Computed values

r2SCAN gives orthorhombic KTcO(PO4) (No. 33) a heat of formation of -2.20 eV per atom. r2SCAN gives cubic LaBO3 (No. 221) a heat of formation of -2.38 eV per atom. r2SCAN gives triclinic Sr2BC2N2(CN) (No. 1) a heat of formation of -0.43 eV per atom. PBE predicts that Pd8Se (Cmmm) has a heat of formation of -0.07 eV per atom. r²SCAN+U gives monoclinic NaFe2F6 (No. 7) a heat of formation of -2.69 eV per atom. r2SCAN gives Cu2Sb-type MnAlGe (No. 129) a heat of formation of -0.20 eV per atom. r²SCAN+rVV10 gives Li3Cr2MoO6 (C2/m) a heat of formation of -2.29 eV per atom. r²SCAN+U gives trigonal NaCoMoCl6 (No. 149) a heat of formation of -1.40 eV per atom. PBE gives monoclinic HoAu4 (No. 11) a heat of formation of -0.60 eV per atom. r2SCAN gives orthorhombic Mg2TaN3 (No. 36) a heat of formation of -1.27 eV per atom. r²SCAN+U predicts that rhombohedral CoFe2HfO6 (No. 146) has a heat of formation of -2.22 eV per atom. r2SCAN gives tetragonal FeIr (No. 141) a heat of formation of -0.10 eV per atom. r2SCAN predicts that orthorhombic LiAlSi2O6 (No. 18) has a heat of formation of -3.03 eV per atom. Experimentally, LiAlSi2O6 (α-spodumene, C2/c) has a formation enthalpy of -3053.5 kJ/mol, or -3.1647 eV/atom (298.15 K). r2SCAN gives triclinic Zr9O (No. 2) a heat of formation of -0.56 eV per atom. r2SCAN predicts that tetragonal Li3CuCl4 (No. 121) has a heat of formation of -1.69 eV per atom. PBE gives monoclinic NaMn2FeO6 (No. 8) a heat of formation of -1.59 eV per atom.